DFT results

compound	space group	method	V/N [Å³ per atom]
HgCdSSe	P63mc, no. 186	PET-OMat-S (machine-learned potential)	28.4